Within GGA-PBE, ordered Hf0.75Zr0.25O2 in Amm2 (uniaxially strained by -2.4% along [010], zero transverse strain) (remark: doubtful: it includes the strain energy of another functional's geometry) is found to have an energy relative to the unstrained cell of 25.18 meV/atom.
vacancy-ordered double perovskite rubidium hexachlorotellurate(IV) (-3.6% biaxial (001) strain at constant perpendicular cell length) was studied in PET-MAD-S 1.6 (machine-learned potential), where its energy relative to the unstrained cell equals 9.176 meV/atom and its mean in-plane stress, positive in tension equals -1.526 GPa.